{"compound": "Ir(cyclo-CCHCHCHCH)* → Ir* + cyclo-CCHCHCHCH* on Ir(111)", "method": "r²SCAN+rVV10//rev-vdW-DF2", "remark": "this method puts whole depositions too far uphill", "surface reaction energy ΔE, each adsorbate in its own cell [eV]": 0.59}